Computed values

| Crystal | Case | Theory | Product-state length of the new F-Zn bond [Å] | Product-state length of the new S-O bond [Å] |
|---|---|---|---|---|
| clean (10-10) facet of wurtzite-structure ZnO | ligand transfer O* + SF4 → O-SF3* + F*, which hands F to a top Zn atom (originally bonded to 3 O), A = 1.34 nm² per surface cell | r2SCAN+rVV10 | 2.13 | 1.72 |